With B3PW91, we obtain for CaSrBa₂P₂O (Immm, #71) (remark: doubtful: it includes the strain energy of another functional's geometry) an alloy formation enthalpy from the I4/mmm parent compounds Ba₂Sr₂P₂O and Ba₂Ca₂P₂O of 11.30 meV/atom.